Computed values

formula & space group & system & functional & remark & result \\
\hline
Pt$_2$SSe$_5$Ta & P3m1, #156 & substitutional antimony on the sulfur site (SbS), 1 in 4 & r2SCAN+D3(BJ) & - & electronic DOS in a window of about ±0.4 eV centered on the Fermi energy 0.279 states/eV per atom \\
CoCu$_2$Ni$_3$ & P$\bar{3}$m1, #164 & - & EAM (force field) & without LO-TO splitting & highest-frequency Γ mode without LO–TO splitting 308 cm⁻¹ \\